DFT results

Compound & Symmetry & Functional & B$_{0}$ [GPa] \\
\hline
Fe$_{2}$YSi$_{2}$ & I4/mmm, #139 & r2SCAN & 129 \\
AlZnSbTe & R3m, #160 & r2SCAN & 52 \\
AlGaAg$_{2}$S$_{4}$ & I$\bar{4}$, #82 & r2SCAN & 69 \\
φ-In$_{2}$Ag & I4/mcm, #140 & r2SCAN & 61 \\